First-principles data

* monoclinic ZrO2, Li_{Zr}, charge -2, spin 1/2, about C1 symmetry, nucleus: Zr with 7 O at 2.05 to 2.25 Å, 2.23 Å from the atom with the most spin: PBEsol on HSE06 geometries (remark: this charge is never the stable one; the isotropic part is numerically unsure by about 3 MHz; the isotropic part lacks core polarization) isotropic component of the ⁹¹Zr hyperfine tensor 8.82 MHz